Q: What does optB86b-vdW give for a vertical stack of monolayer GaS (top) and polar monolayer CuInP2S6 (bottom) (√3×√3 on 1×1 cells, rotated by 30°, the polar layer strained to fit, the polar layer's dipole away from GaS, which lies on its side without the Cu) (remark: not checked against measurements; this method probably binds layers somewhat too strongly)?
A: The interlayer binding energy is 19.04 meV/Å².

Q: What does r²SCAN+rVV10 give for a vertical stack of monolayer HfS2 (top) and polar monolayer CuGaP2Se6 (bottom) (√3×√3 on 1×1 cells, rotated by 30°, the polar layer strained to fit, the polar layer's dipole towards HfS2, which lies on its side with the Cu) (remark: not checked against measurements)?
A: The interlayer binding energy is 17.91 meV/Å², the interlayer spacing d (between the facing atomic planes) is 3.180 Å, the electrostatic potential jump across the slab, top minus bottom vacuum is 0.258 V and the polar-layer-to-HfS2 electron transfer per unit area is 3.28 ×10¹² cm⁻².

Q: What does optB86b-vdW give for bilayer WSe2 on monolayer MoSe2 with the bottom-to-top stacking sequence AbA/BaB/AcA (sites lettered from the bottom, anions in capitals, strained to a common lattice) (remark: not checked against measurements; sensitive to the choice of valence shells)?
A: The interlayer binding energy per unit area per interface is 25.01 meV/Å².

Q: What does optB86b-vdW give for an antiparallel bilayer of HfS2 sliding from AbC AcB to AbC BaC stacking (at -2% biaxial strain, sites lettered from the bottom, anions in capitals) (remark: not checked against measurements; this method probably binds layers somewhat too strongly)?
A: The interlayer binding energy is 21.61 meV/Å², the barrier height along the sliding path is 11.10 meV per unit cell and the areal sliding energy barrier is 1.023 meV/Å².

Task: estimate the optB86b-vdW result for a 4-layer stack of WS2 in AbA BcB CbC BcB stacking (sites lettered from the bottom, anions in capitals) (remark: not checked against measurements; this method probably binds layers somewhat too strongly).
Answer: interlayer binding energy per unit area per interface 25.26 meV/Å²

Q: What does optB86b-vdW give for monolayer SnSe2 on a polar monolayer of CuInP2Se6 (√3×√3 on 1×1 cells, rotated by 30°, the polar layer strained to fit, the polar layer's dipole away from SnSe2, which lies on its side without the Cu) (remark: not checked against measurements; sensitive to the choice of valence shells)?
A: The interlayer binding energy is 20.45 meV/Å² and the interlayer spacing d (between the facing atomic planes) is 3.020 Å.

Task: estimate the LDA result for a bilayer of H-MoSTe (Te-Mo-S from the bottom) on H-MoSTe (S-Mo-Te from the bottom) sliding from AbA BcB to AbA CaC stacking (sites lettered from the bottom, anions in capitals) (remark: not checked against measurements; the LDA lacks long-range dispersion).
Answer: interlayer binding energy 11.93 meV/Å²

Task: estimate the r²SCAN+rVV10 result for a bilayer of PtSSe (S-Pt-Se from the bottom) on SnS2 sliding from AbC AcB to AbC BaC stacking (sites lettered from the bottom, anions in capitals, strained to a common lattice) (remark: not checked against measurements).
Answer: E_bind in the AbC BaC configuration 17.28 meV/Å², activation energy for interlayer sliding from AbC BaC stacking 18.19 meV per unit cell, ΔEb/A for sliding out of AbC BaC stacking 1.594 meV/Å², activation energy for interlayer sliding from AbC AcB stacking 17.43 meV per unit cell and ideal interlayer shear strength for sliding from AbC BaC stacking 403 MPa

Q: What does optB86b-vdW give for a bilayer of GaSe-type Ga2SSe (S-Ga-Ga-Se from the bottom) on SnS2 sliding from AbC AbbA to AbC BccB stacking (sites lettered from the bottom, anions in capitals, strained to a common lattice) (remark: not checked against measurements; sensitive to the choice of valence shells)?
A: The interlayer binding energy (in AbC AbbA stacking) is 19.48 meV/Å², the sliding energy barrier per cell from AbC AbbA stacking is 18.39 meV per unit cell, the ΔE/A for sliding out of AbC AbbA stacking is 1.570 meV/Å², the sliding energy barrier per cell from AbC BccB stacking is 14.46 meV per unit cell and the peak interlayer shear stress (out of AbC AbbA stacking) is 365 MPa.

Q: What does rev-vdW-DF2 give for an antiparallel bilayer of CdI2-type ZnBr2 on PtSe2 sliding from AbC AcB to AbC BaC stacking (sites lettered from the bottom, anions in capitals, strained to a common lattice) (remark: not checked against measurements; sensitive to the choice of valence shells)?
A: The E_bind in the AbC BaC configuration is 15.47 meV/Å², the activation energy for interlayer sliding from AbC BaC stacking is 14.65 meV per unit cell, the ΔEb/A for sliding out of AbC BaC stacking is 1.220 meV/Å², the activation energy for interlayer sliding from AbC AcB stacking is 11.80 meV per unit cell and the ideal interlayer shear strength for sliding from AbC BaC stacking is 265 MPa.

Task: estimate the optB86b-vdW result for an antiparallel bilayer of boron phosphide on WS2 sliding from AbA Ba to AbA Cb stacking (sites lettered from the bottom, anions in capitals, strained to a common lattice) (remark: not checked against measurements; this method probably binds layers somewhat too strongly).
Answer: interlayer binding energy (in AbA Cb stacking) 24.94 meV/Å², sliding barrier (out of AbA Cb stacking) 27.91 meV per unit cell, sliding barrier per area (out of AbA Cb stacking) 3.166 meV/Å² and sliding barrier (out of AbA Ba stacking) 0.29 meV per unit cell

Task: estimate the optB86b-vdW result for 4-layer GaSe with AbbA BccB CbbC BccB stacking (sites lettered from the bottom, anions in capitals) (remark: not checked against measurements; sensitive to the choice of valence shells).
Answer: interlayer binding energy per unit area per interface 18.63 meV/Å²

Task: estimate the rev-vdW-DF2 result for a 5-layer stack of InSe in AbbA BccB AbbA BccB AbbA stacking (sites lettered from the bottom, anions in capitals) (remark: not checked against measurements; sensitive to the choice of valence shells).
Answer: interlayer binding energy per unit area per interface 15.87 meV/Å²

Q: What does r²SCAN+rVV10 give for the PtSSe/HfS2 heterobilayer (PtSSe on top, ordered S-Pt-Se from the bottom) under interlayer sliding from AbC AbC to AbC BcA stacking (sites lettered from the bottom, anions in capitals, strained to a common lattice) (remark: not checked against measurements)?
A: The interlayer binding energy for AbC AbC stacking is 18.65 meV/Å², the energy barrier for sliding out of AbC AbC stacking is 27.85 meV per unit cell, the sliding barrier per unit area out of AbC AbC stacking is 2.459 meV/Å², the sliding energy barrier from AbC BcA stacking is 8.77 meV per unit cell and the peak interlayer shear stress out of AbC AbC stacking is 540 MPa.

Q: What does optB86b-vdW give for 5-layer WSe2 with AbA CaC AcA CbC BcB stacking (sites lettered from the bottom, anions in capitals) (remark: not checked against measurements; sensitive to the choice of valence shells)?
A: The interlayer binding energy per unit area per interface is 25.13 meV/Å².

Task: estimate the LDA result for a stack of 6 MoS2 monolayers in AbA BcB CaC BcB CaC BcB order (sites lettered from the bottom, anions in capitals) (remark: not checked against measurements; the LDA lacks long-range dispersion).
Answer: interlayer binding energy per unit area per interface 12.56 meV/Å²

Q: What does rev-vdW-DF2 give for the HfSSe/ZrS2 heterobilayer (HfSSe on top, ordered S-Hf-Se from the bottom) under interlayer sliding from AbC AbC to AbC BcA stacking (sites lettered from the bottom, anions in capitals, strained to a common lattice) (remark: not checked against measurements; sensitive to the choice of valence shells)?
A: The interlayer binding energy for AbC AbC stacking is 19.06 meV/Å², the energy barrier for sliding out of AbC AbC stacking is 30.28 meV per unit cell, the sliding barrier per unit area out of AbC AbC stacking is 2.600 meV/Å², the sliding energy barrier from AbC BcA stacking is 2.63 meV per unit cell and the peak interlayer shear stress out of AbC AbC stacking is 473 MPa.

Q: What does LDA give for an antiparallel bilayer of H-WTe2 on HfS2 sliding from AbC AcA to AbC BaB stacking (sites lettered from the bottom, anions in capitals, strained to a common lattice) (remark: not checked against measurements; rough, as the gap is nearly or fully closed; the LDA lacks long-range dispersion)?
A: The interlayer binding energy (in AbC AcA stacking) is 15.40 meV/Å².

Task: estimate the rev-vdW-DF2 result for a bilayer of GaSe-type Ga2SSe (S-Ga-Ga-Se from the bottom) on H-MoTe2 sliding from AbA BaaB to AbA CbbC stacking (sites lettered from the bottom, anions in capitals, strained to a common lattice) (remark: not checked against measurements; sensitive to the choice of valence shells).
Answer: interlayer binding energy (in AbA BaaB stacking) 18.33 meV/Å², sliding barrier (out of AbA BaaB stacking) 19.46 meV per unit cell, sliding barrier per area (out of AbA BaaB stacking) 1.732 meV/Å², sliding barrier (out of AbA CbbC stacking) 10.48 meV per unit cell and peak interlayer shear stress (out of AbA BaaB stacking) 372 MPa

Task: estimate the optB86b-vdW result for antiparallel bilayer CdI2 sliding from AbC AcB to AbC BaC stacking (sites lettered from the bottom, anions in capitals) (remark: not checked against measurements; sensitive to the choice of valence shells).
Answer: interlayer binding energy 15.69 meV/Å², barrier height along the sliding path 17.71 meV per unit cell, areal sliding energy barrier 1.143 meV/Å² and critical shear stress for interlayer sliding 234 MPa

Task: estimate the r²SCAN+rVV10 result for the ZrS2 monolayer supported on a polar α-In2Se3-like In2Te3 monolayer (2×2 on √3×√3 cells, rotated by 30°, the polar layer strained to fit, the polar layer's dipole away from ZrS2, which lies on its sixfold side) (remark: not checked against measurements).
Answer: interlayer binding energy 13.56 meV/Å², interlayer spacing d (between the facing atomic planes) 3.440 Å, electrostatic potential jump across the slab, top minus bottom vacuum -1.175 V and polar-layer-to-ZrS2 electron transfer per unit area 4.32 ×10¹² cm⁻²

Task: estimate the LDA result for a 5-layer stack of H-MoTe2 in AbA BcB CaC AbA CaC stacking (sites lettered from the bottom, anions in capitals) (remark: not checked against measurements; the LDA lacks long-range dispersion).
Answer: interlayer binding energy per unit area per interface 13.65 meV/Å²

Task: estimate the rev-vdW-DF2 result for an antiparallel bilayer of boron phosphide on MoS2 sliding from AbA Ba to AbA Cb stacking (sites lettered from the bottom, anions in capitals, strained to a common lattice) (remark: not checked against measurements; this method probably binds layers somewhat too strongly).
Answer: interlayer binding energy (in AbA Cb stacking) 22.98 meV/Å², sliding barrier (out of AbA Cb stacking) 28.87 meV per unit cell, sliding barrier per area (out of AbA Cb stacking) 3.281 meV/Å² and sliding barrier (out of AbA Ba stacking) 0.32 meV per unit cell

Q: What does optB86b-vdW give for a 5-layer stack of BN in Ab Ca Ac Ca Ac stacking (sites lettered from the bottom, anions in capitals) (remark: not checked against measurements; this method probably binds layers somewhat too strongly)?
A: The interlayer binding energy per unit area per interface is 25.43 meV/Å².

Q: What does rev-vdW-DF2 give for a bilayer of GaSe-type GaInTe2 (Te-In-Ga-Te from the bottom) on GaSe-type GaInTe2 (Te-Ga-In-Te from the bottom) sliding from AbbA BccB to AbbA CaaC stacking (sites lettered from the bottom, anions in capitals) (remark: not checked against measurements; sensitive to the choice of valence shells)?
A: The interlayer binding energy is 15.92 meV/Å², the barrier height along the sliding path is 21.32 meV per unit cell, the areal sliding energy barrier is 1.393 meV/Å² and the critical shear stress for interlayer sliding is 292 MPa.

Task: estimate the r²SCAN+rVV10 result for a bilayer of boron phosphide on WSSe (S-W-Se from the bottom) sliding from AbA Ba to AbA Cb stacking (sites lettered from the bottom, anions in capitals, strained to a common lattice) (remark: not checked against measurements).
Answer: interlayer binding energy (in AbA Cb stacking) 19.60 meV/Å², sliding barrier (out of AbA Cb stacking) 21.34 meV per unit cell, sliding barrier per area (out of AbA Cb stacking) 2.382 meV/Å², sliding barrier (out of AbA Ba stacking) 0.52 meV per unit cell and peak interlayer shear stress (out of AbA Cb stacking) 446 MPa

Task: estimate the optB86b-vdW result for a stack of α-In2Se3-type In2S3 (fourfold side up), α-In2Se3-type In2S3 (fourfold side down) and α-In2Se3-type In2S3 (fourfold side down) (bottom to top) in AcBbA BaAcB AbBcA stacking (sites lettered from the bottom, anions in capitals) (remark: not checked against measurements; rough, as the gap is nearly or fully closed; this method probably binds layers somewhat too strongly).
Answer: interlayer binding energy per unit area per interface 19.31 meV/Å²

Q: What does optB86b-vdW give for the ZrSSe/SnSe2 heterobilayer (ZrSSe on top, ordered Se-Zr-S from the bottom) under interlayer sliding from AbC AbC to AbC BcA stacking (sites lettered from the bottom, anions in capitals, strained to a common lattice) (remark: not checked against measurements; sensitive to the choice of valence shells)?
A: The interlayer binding energy for AbC AbC stacking is 22.01 meV/Å², the energy barrier for sliding out of AbC AbC stacking is 27.05 meV per unit cell, the sliding barrier per unit area out of AbC AbC stacking is 2.202 meV/Å², the sliding energy barrier from AbC BcA stacking is 7.06 meV per unit cell and the peak interlayer shear stress out of AbC AbC stacking is 424 MPa.

Task: estimate the optB86b-vdW result for the BN monolayer supported on a polar α-In2Se3-like Al2Se3 monolayer (√7×√7 on √3×√3 cells, rotated by 11°, the polar layer strained to fit, the polar layer's dipole towards BN, which lies on its fourfold side) (remark: not checked against measurements; sensitive to the choice of valence shells).
Answer: interlayer binding energy 18.14 meV/Å² and interlayer spacing d (between the facing atomic planes) 3.470 Å

Task: estimate the rev-vdW-DF2 result for an antiparallel (AP) bilayer with SnS2 above ZrS2 in the sliding transition from initial AbC AcB to final AbC BaC stacking (sites lettered from the bottom, anions in capitals, strained to a common lattice) (remark: not checked against measurements; this method probably binds layers somewhat too strongly).
Answer: E_bind in the AbC AcB configuration 18.05 meV/Å², activation energy for interlayer sliding from AbC AcB stacking 21.95 meV per unit cell, ΔEb/A for sliding out of AbC AcB stacking 1.885 meV/Å² and activation energy for interlayer sliding from AbC BaC stacking 7.77 meV per unit cell

Q: What does optB86b-vdW give for a bilayer of WSSe (Se-W-S from the bottom) on WSSe (S-W-Se from the bottom) sliding from AbA BcB to AbA CaC stacking (at +4% biaxial strain, sites lettered from the bottom, anions in capitals) (remark: not checked against measurements; sensitive to the choice of valence shells)?
A: The interlayer binding energy is 23.84 meV/Å², the barrier height along the sliding path is 16.75 meV per unit cell, the areal sliding energy barrier is 1.713 meV/Å² and the critical shear stress for interlayer sliding is 447 MPa.

Q: What does LDA give for the SnSSe/HfSe2 heterobilayer (SnSSe on top, ordered S-Sn-Se from the bottom) under interlayer sliding from AbC AbC to AbC BcA stacking (sites lettered from the bottom, anions in capitals, strained to a common lattice) (remark: not checked against measurements; rough, as the gap is nearly or fully closed; the LDA lacks long-range dispersion)?
A: The interlayer binding energy for AbC AbC stacking is 13.09 meV/Å².